- RuC4O4 (space group Ibam), holes: HSE06 + SOC Seebeck coefficient at 900 K (doping 1e+18 per cm³) 757 μV/K, Seebeck coefficient at 900 K (doping 1e+19 per cm³) 558 μV/K, Seebeck coefficient at 900 K (doping 1e+20 per cm³) 360 μV/K, Seebeck coefficient at 900 K (doping 1e+21 per cm³) 158 μV/K
- CrNb2O6 (space group C2/c, monoclinic), absolute temperature 600 K: r2SCAN+U median free path (heat carriers) 11 nm, median speed (heat carriers) 3.2 km/s, median lifetime (heat carriers) 3.3 ps
- AlIrMgTi (space group F-43m, cubic): DFT (r2SCAN) largest Pockels coefficient 0.58 pm/V, largest n3r 48.1 pm/V, largest n3r over the permittivity along the field 1.32 pm/V, refractive index 4.354
- AgS2Y (space group P-421m, tetragonal): hybrid DFT (HSE06) electronic permittivity 6.41, refractive index 2.53, birefringence 0.126, reflectance below the gap 0.188, electronic polarisability 13.5 Å³ per formula unit
- BCa2ClN2 (space group Pnma, orthorhombic): hybrid DFT (HSE06) electronic permittivity 3.38, refractive index 1.84, birefringence 0.138, reflectance below the gap 0.087, electronic polarisability 10.7 Å³ per formula unit
- As4CdIn4S (space group R3m, rhombohedral), CB electrons: r2SCAN + SOC (remark: The undoped crystal's own electrons and holes change the coefficient by 10 μV/K or more up to 10¹⁸ per cm³ at 600 K and up to 10¹⁸ at 900 K, and the second set's often at heavier doping and lower temperature too. Those values hang on the gap, and on giving electrons and holes the same relaxation time. r2SCAN usually makes a gap too narrow. HSE06 gives these bands a gap of 0.39 eV) Seebeck coefficient at 300 K (doping 1e+18 per cm³) -95 μV/K, Seebeck coefficient at 300 K (doping 1e+19 per cm³) -37 μV/K
- CuMn2(PO4)2 (space group P-1): r2SCAN+U highest phonon frequency 1155 cm-1, highest longitudinal phonon frequency at gamma 1143 cm-1, mean phonon frequency 456 cm-1, Debye temperature of the mean phonon frequency 876 K, widest phonon gap 286 cm-1, zero point energy 84.9 meV/atom
- ClNZn2 (space group Pna21, orthorhombic): DFT (r2SCAN) energy of formation -0.65 eV per atom
- Ba4I6O (space group P63mc, hexagonal), absolute temperature 300 K: r2SCAN+rVV10 lattice thermal conductivity 0.57 W/(m K), isotopically pure lattice thermal conductivity 0.57 W/(m K), lattice thermal conductivity in 100 nm grains 0.47 W/(m K), lattice thermal diffusivity 0.55 mm²/s, isochoric heat capacity 1.03 MJ/(m³ K), heat capacity weighted anharmonic linewidth percent of frequency 2.9
- Cd2HgS2Se (space group Cmc21, orthorhombic), absolute temperature 300 K: r2SCAN+rVV10 frequency below which heat is carried in 100 nm grains (50%) 49 cm-1, frequency below which heat is carried in 100 nm grains (90%) 99 cm-1
- FePSe (space group P21/c, monoclinic), hole carriers: r2SCAN + SOC (remark: The undoped crystal's own electrons and holes change the coefficient by 10 μV/K or more up to 10¹⁸ per cm³ at 300 K, up to 10²⁰ at 600 K and up to 10²⁰ at 900 K, and the second set's often at heavier doping and lower temperature too. Those values, of which some even have their sign reversed, hang on the gap, and on giving electrons and holes the same relaxation time. r2SCAN usually makes a gap too narrow. HSE06 gives these bands a gap of 0.94 eV) Seebeck coefficient at 900 K (doping 1e+18 per cm³) -14 μV/K, Seebeck coefficient at 900 K (doping 1e+19 per cm³) 4 μV/K, Seebeck coefficient at 900 K (doping 1e+20 per cm³) 147 μV/K, Seebeck coefficient at 900 K (doping 1e+21 per cm³) 179 μV/K
- CoAs2 (space group P21/c), at 600 K: DFT (r2SCAN) lattice thermal conductivity 13 W/(m K), isotopically pure lattice thermal conductivity 13 W/(m K), lattice thermal conductivity in 100 nm grains 8.9 W/(m K), lattice thermal diffusivity 4.9 mm²/s, isochoric heat capacity 2.63 MJ/(m³ K), heat capacity weighted anharmonic linewidth percent of frequency 0.68